Simulation summary

CdTaVO6 (space group P-1) by PBEsol0 -> calculated minimum direct band gap 4.476 eV
BiIn2P (space group R3m, #160) by vdW-DF -> average DOS within approximately ±0.2 eV of the Fermi level 0.201 states/eV per atom, mean Fermi speed 3.406 10⁵ m/s
SeSnTe2Zn2 (space group Cm, #8) by LDA (remark: doubtful: it includes the strain energy of another functional's geometry) -> formation energy from the elements -0.27 eV per atom
PbZnSe2 (space group P3m1), at 2 GPa by LAK -> atomic volume 29.8 Å^3/atom